We ran DFT (PBEsol) on ZrNbMoCu (F-43m) (remark: without LO-TO splitting) and found that its ω_max(Γ) is 213 cm-1.
We ran hybrid DFT (HSE06) on Pd2CuSn4 (R-3m) (remark: without LO-TO splitting) and found that its ω_max(Γ) is 210 cm-1.